DFT results

crystal  symmetry  system  theory  remark  result
indium gallium zinc oxide  P2/m, monoclinic  V_O-Zn_Ga pair, no cation disorder, lowest-energy defect geometry at each charge  HSE06  not checked against measurements  (+1/-1) charge transition level above the VBM at -1.5% hydrostatic volume change 2.897 eV; (+1/-1) charge transition level above the VBM at -2% biaxial strain in the (001) plane 2.816 eV; CTL (+1/-1) referenced to the valence band edge at -1% strain, uniaxial loading along [100] 2.924 eV; CTL (+1/-1) referenced to the valence band edge at +1% strain, uniaxial loading along [100] 2.993 eV
reaction N2* → 2 N* on Ru/Si-terminated CsCl-type RuSi(110)  -  -  rev-vdW-DF2  a much lower path may exist  transition-state N–N bond length for the bond being broken 1.84 Å; modulus of the imaginary harmonic frequency of the transition structure on a rigid slab 499 cm-1; net Bader charge of the adsorbate at the transition state -2.22 e; zero-point vibrational energy correction to the forward reaction barrier -0.06 eV
hfac ligand transfer from BHOC(CF3)(CHC(CF3)(O))* to the Rh(211) surface to give BH*  -  hfac: hexafluoroacetylacetonate  rev-vdW-DF2  not checked against measurements  reaction energy at infinite separation of the adsorbed species 0.03 eV
Si0.5Ge0.5(100)-2×1 with one H saturating the dangling bond of each dimer atom  -  etch step (*Si)Ge(OH)3 + H2O(g) → *SiH + Ge(OH)4(g) (H2O breaking the last Ge-Si back bond; once the site has reacted with 2 H2O), scission of the 2.39 Å bond at the Ge with starting bonds Ge-O 1.78, 1.79, 1.80 Å and Ge-Si 2.39 Å, in-plane cell area 1.22 nm²  r2SCAN+rVV10  not checked against measurements; one random arrangement of the alloy  reactant adsorption energy (negative if bound) -0.49 eV